DFT results

| Compound | Symmetry | Method | Result |
|---|---|---|---|
| monoclinic LiAu2F8 | C2/m, no. 12 | r2SCAN+rVV10 | computed minimum vertical gap between the valence and conduction bands 0.31 eV; computed band-gap energy (incl. SOC) 0.21 eV |
| trigonal Fr2NaCrH6 | P-3m1, no. 164 | DFT-r2SCAN | net spin moment 0.00 μ_B/atom |
| triclinic LiNiBO3 | P-1, no. 2 | r2SCAN+U shifted to the HSE06 gap | direct absorption onset at α = 1 μm⁻¹ 4.79 eV; computed E_onset − E_g 0.13 eV; direct absorption onset at α = 10 μm⁻¹ 5.39 eV; α_dir(589 nm) 0.00 per μm; ideal solar conversion efficiency of a 0.5 micron thick PV cell without phonon-assisted absorption 0.0 % |
| tetragonal Rh4Pt2Sn2B | I4/mmm, no. 139 | DFT-r2SCAN | EFG V_zz (Rh) -3.84 ×10²¹ V/m²; Rh-site field-gradient asymmetry parameter 0.31; EFG V_zz (Sn) -3.94 ×10²¹ V/m²; Sn-site field-gradient asymmetry parameter 0.00; EFG V_zz (B) 0.20 ×10²¹ V/m²; B-site field-gradient asymmetry parameter 0.00 |
| rhombohedral Y2SiCl2 | R-3m, no. 166 | r2SCAN+rVV10 | effective mass of electrons 0.31 m₀ |
| cubic Ti6Pd7Al16 | Fm-3m, no. 225 | DFT-r2SCAN | compression modulus 136 GPa |
| cubic GaAl7 | Fm-3m, no. 225 | DFT-r2SCAN | average net Bader charge per Ga atom -0.93 e; average net Bader charge per Al atom 0.13 e |
| CuAgIn | Ima2 | DFT-r2SCAN | shear modulus 32.0 GPa; modulus of elasticity 86.0 GPa; Poisson's ratio ν 0.35; calculated density 9.22 g/cm^3; B 93.0 GPa; universal anisotropy index A^U 1.3 |
| BaSrOSe | Pca21 | r2SCAN+rVV10 | mean atomic volume 29.8 Å³/atom |
| tetragonal Pd7Ge2Te | I4/mmm, no. 139 | DFT-r2SCAN | ε_2^inter(0.5 eV) 42; ε_2^inter(0.75 eV) 29; ε_2^inter(1 eV) 30; ε_2^inter(1.25 eV) 25; ε_2^inter(1.5 eV) 20; ε_2^inter(2 eV) 18 |
| tetragonal SrCuSn3 | I4mm, no. 107 | DFT-r2SCAN | 3d orbital population per Cu atom (occupied states) 9.7; occupied Cu 3d band centre relative to E_F -3.67 eV; 5s orbital population per Sn atom (occupied states) 1.6; occupied Sn 5s band centre relative to E_F -7.38 eV; 5p orbital population per Sn atom (occupied states) 2.9; occupied Sn 5p band centre relative to E_F -3.16 eV |
| orthorhombic TlGdMnSe3 | Cmcm, no. 63 | r2SCAN+rVV10 | net spin moment 0.00 μ_B/atom |
| monoclinic Ag2Ga5Al5 | C2/m, no. 12 | DFT-r2SCAN | average net Bader charge per Ag atom -0.91 e; average net Bader charge per Ga atom -0.34 e; average net Bader charge per Al atom 0.70 e |
| triclinic C18H20B2F6MnN12Sb | P-1, no. 2 | r2SCAN+rVV10 | mean atomic volume 9.9 Å³/atom |
| orthorhombic LuFe5P3 | Pnma, no. 62 | DFT-r2SCAN | ΔE_f -0.61 eV/atom |
| monoclinic Eu2Te4O11 | C2/c, no. 15 | DFT-r2SCAN | 5d orbital population per Eu atom (occupied states) 1.1; normalized first moment of the occupied Eu 5d projected density of states about the VBM -3.32 eV; 4f orbital population per Eu atom (occupied states) 6.2; normalized first moment of the occupied Eu 4f projected density of states about the VBM -1.07 eV; 5s orbital population per Te atom (occupied states) 1.3; normalized first moment of the occupied Te 5s projected density of states about the VBM -8.18 eV |